First-principles data

FeNi₈Pt₂(100) surface in C2/m, 18.5 Å film
functional: GGA-PBEsol
surface energy per unit area: 2.61 J m-2

Sn3Si5 in #6, erbium on the tin site (site 1 of 3), 1 out of 12
functional: GGA-PBEsol
remark: doubtful
net spin magnetic moment per cell: 2.688 μB
largest single-site spin moment (m_max): 2.479 μB